DFT results

Formula & Case & Method & Remark & Average ECN of Be & Mean Be–ligand bond length [Å] & Average net Bader charge per Be atom [e] & Shortest Be–vacancy distance d(Be–V_O) [Å] & Change in bond vectors far from the dopant atoms (mean) [Å] \\
\hline
M-phase (P21/c) ZrO2 (001) film with 6 layers of metal ions and vacuum on both sides & 2×1 cell, bare, doped with 1 Be for Zr and 1 O vacancy per 54 Å² cell, dopants in the second cation layer & r²SCAN+rVV10 & not checked against measurements & 3.9 & 1.683 & 1.74 & 2.58 & 0.05 \\